Simulation summary

Calculations on a Mn substitutional on Al in normal spinel magnesium aluminate (1 of 16 replaced) with PBEsol yield a net spin moment of the cell of 4 μB and a largest spin moment on one atom of 3.602 μB.
With r²SCAN+rVV10, we obtain for a vanadium substitutional on Ti (site 2 of 2) in hafnium titanium ruthenium oxide HfTi2RuO8 (Pmmm, #47) (1 of 6 replaced) (remark: not the ground state) a density of states within about 0.4 eV of the Fermi level of 0.144 states/eV per atom, a spin polarisation near the Fermi level of -59.25 %, a net spin moment of the cell of 7 μB and a largest spin moment on one atom of 1.254 μB.